| crystal | symmetry | case | measured | theory | remark | result |
|---|---|---|---|---|---|---|
| NaZnGa₃As₂Se₂ | P3m1 | - | - | DFT-r2SCAN | - | bulk modulus 51 GPa |
| Hg₂AuPO₄ | Pbam | - | - | DFT-r2SCAN | - | formation energy -1.20 eV/atom |
| Cu₂AuPSe₄ | I4̄2m | (1 0 1) surface plane | - | DFT-r2SCAN | - | surface energy 0.17 J/m2 |
| HfSnS₃ | Pnma | carriers: electrons | - | DFT-HSE06 | - | least vertical distance from the electrons' band to the next, near its edge, in HSE06, up to 5 eV 0.00 eV; limited density-of-states mass of the electrons in HSE06 1.20 mₑ |
| BeTe | P4₂/mnm | - | BeTe (F-43m): density = 5.09 g/cm³, cohesive energy = 3.43 eV per atom (heats of formation) | DFT-r2SCAN | - | density 4.77 g/cm³; energy above competing phases 70 meV/atom; cohesive energy 3.43 eV/atom |
| Ru3Sn4Sb3 | Im-3m | - | - | r²SCAN+rVV10 | - | magnetic moment 0.00 μB/atom |
| InTaNF3 | Cmc21 | - | - | HSE06, of the electrons alone, at long wavelengths | - | birefringence 0.842; refractive index 1.925 |
| MnPtO4 | P2/m | temperature: 300, mass of: Pt, mass: 55.0 | - | Boltzmann equation in the hybrid HSE06, with Pt's mass set to 55 | without scattering by spins | mean lattice thermal conductivity at 300 K by the Boltzmann equation in HSE06, with one element's mass changed 42.24 W/(m K); lattice thermal conductivity in its best direction at 300 K by the Boltzmann equation in HSE06, with one element's mass changed 63.51 W/(m K); lattice thermal conductivity in its worst direction at 300 K by the Boltzmann equation in HSE06, with one element's mass changed 28.87 W/(m K); ratio of the best direction's lattice thermal conductivity to the worst's at 300 K by the Boltzmann equation in HSE06, with one element's mass changed 2.20; mean lattice thermal conductivity with one isotope of each element at 300 K by the Boltzmann equation in HSE06, with one element's mass changed 42.37 W/(m K); lattice thermal conductivity along a at 300 K by the Boltzmann equation in HSE06, with one element's mass changed 30.72 W/(m K) |
| Ca3LaSb3 | P213 | - | - | HSEsol | - | formation energy -1.28 eV/atom |
| Mg4Te3S | Pmm2 | - | - | r²SCAN+rVV10 | - | calculated band gap 2.32 eV |
| BaZn3S4 | I-42m | - | - | TASK | - | calculated excess of the least direct gap over the band gap in TASK 0.00 eV |
| RbCdCl₃ | Pnma | gap: G0W0 | - | G₀W₀@r²SCAN | - | calculated least direct gap by G0W0, before the exciton 6.54 eV |
| Mo₃Mn₂GaN | Fd3̄m | - | - | revTPSS | - | density 9.23 g/cm³; states at Fermi level 0.73 per eV per atom |
| Ti2Ni2Cd | P4/mbm | - | - | DFT-r2SCAN | - | root-mean-square Fermi velocity 3.74 10⁵ m/s; plasma frequency along a 2.91 eV; plasma frequency along b 2.91 eV; plasma frequency along c 5.16 eV |
| CuBe₃AlTe₅ | P1 | (2 3 2) surface plane | - | r²SCAN+rVV10 | - | surface energy 0.57 J/m2 |
| InGa2AlAs4 | I-42m | - | - | DFT-HSE06 | - | formation energy -0.45 eV/atom |